Al vacancy near the SiO2/Al0.25Ga0.75N interface, polar faces of Al0.25Ga0.75N, 5.9 Å from interface 1 toward the Al0.25Ga0.75N bulk, metal-polar (0001) Al0.25Ga0.75N/SiO2 boundary, bonds to 4 N | TASK (remark: one site in one model; a metastable level in HSE06; a broken-symmetry spin state; the same calculation in HSE06 missed its lab check) | Fermi level position above the Al0.25Ga0.75N VBM where the stable charge state changes between +1 and 0: 0.08 eV
aluminum vacancy (V_Al) in the vicinity of the Al2O3/Al0.25Ga0.75N(0001) interface, 0.8 Å deep in Al0.25Ga0.75N from interface 1, the Ga-polar (0001) face of Al0.25Ga0.75N in contact with Al2O3, coordinated by 3 N and 1 O | HISS (remark: one site in one model; a metastable level in HSE06; a broken-symmetry spin state; the same calculation in HSE06 missed its lab check) | Fermi level position above the Al0.25Ga0.75N VBM where the stable charge state changes between 0 and -1: 1.67 eV
Ga vacancy near the Si3N4 interface on both polar faces of Al0.25Ga0.75N, 3.2 Å from interface 1 toward the Al0.25Ga0.75N bulk, metal-polar (0001) Al0.25Ga0.75N/Si3N4 boundary, bonds to 4 N | r2SCAN (remark: one site in one model; the defect moves or rebonds away from this site; the same calculation in HSE06 missed its lab check) | Fermi level position above the Al0.25Ga0.75N VBM where the stable charge state changes between +3 and 0: 0.25 eV